crystal & case & method & remark & result \\
\hline
the gas-phase reaction BiH2(iPr) → BiH + C3H8 & - & transition-state theory on PBE0-D3(BJ) & not checked against measurements; the products need a change of spin & log10(k∞/s⁻¹) at 200 °C -2.3; log10(k∞/s⁻¹) at 300 °C 0.4; log10(k∞/s⁻¹) at 400 °C 2.4 \\
isolated Pt adatom on one pseudomorphic Pt layer grown on Ru(0001) & - & transition-state theory on PBEsol with r²SCAN+rVV10's prefactor & not checked against measurements; the added element's arrangement is assumed & rate constant k_hop(25 °C) per path, easiest direction 1.3e+09 s⁻¹; rate constant k_hop(100 °C) per path, easiest direction 5.2e+09 s⁻¹; rate constant k_hop(250 °C) per path, easiest direction 2.6e+10 s⁻¹; rate constant k_hop(400 °C) per path, easiest direction 6.5e+10 s⁻¹ \\
SiCl4 adsorbed on fluorinated monoclinic ZrO2(001), with 7.5 bridging F per nm² & coverage 0.93 per nm², intact & r²SCAN+rVV10 & at best metastable, as a reacted form is lower in r2SCAN+rVV10 & distortion energy of the surface on adsorption 0.04 eV; adsorbate distortion energy 0.02 eV; ΔE_int of the deformed adsorbate and slab -0.61 eV; nonlocal dispersion contribution to the adsorption energy -0.35 eV; ΔZPE of adsorption 0.01 eV; highest harmonic wavenumber of the adsorbate 623 1/cm \\
InGaZnO4 (amorphous, low density, 4.75 g/cm³) & O atom (bonded to 3 In at 2.04 to 2.13 Å) (the higher in coupling of 2 such), defect-free, melt-quenched sample 4 & HSE06 on r²SCAN geometries & such values missed their lab check; a learned potential made the glass & oxygen-17 quadrupolar coupling C_Q 5.47 MHz \\
gaseous F3NO & name: trifluoramine oxide & ωB97M-V without VV10//ωB97X-D3(BJ) & not checked against measurements & orientationally averaged static electronic polarizability 3.72 Å³ \\
the reaction MoHCp(CO)2* → MoCp(CO)2* + H* on Mo(110) & - & harmonic transition-state theory on rev-vdW-DF2 & this method missed its lab check on barriers & lg(k_fwd/s⁻¹) at 200 °C 12.9; lg(k_fwd/s⁻¹) at 300 °C 13.0; lg(k_fwd/s⁻¹) at 400 °C 13.0; base-10 logarithm of the per-site reverse rate constant in s⁻¹ at 300 °C and unit coverages 9.3 \\
otherwise bare Si(001)-2×1 surface with a full top layer of Ge atoms & reaction S (adatom) + Ge (top layer) → S (top layer) + Ge (adatom) (an adatom's exchange into the top layer), 2.36 nm² supercell & r²SCAN+rVV10 & not checked against measurements; a spin crossing wasn't calculated; its electronic state is in doubt & Ea 1.08 eV; reverse activation barrier Ea(rev) 1.48 eV \\
gas-phase reaction In(vinyl)Cl2 → InHCl2 + C2H2 & - & PBE0-D3(BJ) & not checked against measurements & ΔH‡ (298 K), one step 259.5 kJ mol⁻¹; entropy change from reactants to transition state at 298 K and 1 bar, one step -4 J/(mol K) \\
gas-phase dissociation FeCp(CO)2 → FeCp(CO) + CO & - & ωB97M-V//ωB97X-D3(BJ) & not checked against measurements & energy required to break the bond at T = 0 K 1.16 eV \\
wurtzite aluminum nitride & Si(N), q = +1, S = 1, approx. Cs point group & PBEsol on HSE06 geometries & such values missed their lab check; not corrected for spin contamination; values under 150 MHz may be the supercell's & axial ZFS DSS from the spin-spin interaction alone 3910 MHz; absolute value of the rhombic ZFS parameter E (spin-spin part) 120 MHz \\
hydroxylated monoclinic HfO2(-111), with 2.3 terminal OH and 2.3 bridging OH per nm² & Cl atom (bonded to Hf of the surface) of reacted HCl (split into Cl (on Hf) and H (on O)), coverage 0.76 per nm² & r²SCAN on r²SCAN+rVV10 geometries & other products may be lower & initial-state Bader charge of Cl (no core hole) -0.71 e; q_Bader(Cl) with the core hole (hole charge included) 0.05 e; Bader electron gain ΔN of the adsorbate in response to core ionization (overestimates the transferred charge) 0.24 \\
F on N's site in a stack of orthorhombic Hf0.5Zr0.5O2 between TiN(111) electrodes with 5.6 more O per nm² & 1.0 Å inside the electrode from interface 1, at a site bonded to 6 Ti, 6.3×10¹³ per cm² & r2SCAN & one site in one model; the oxide holds a little charge at the Fermi level; only its sign was checked against measurements & electron barrier shift (positive for an increase in effective work function) 0.03 eV \\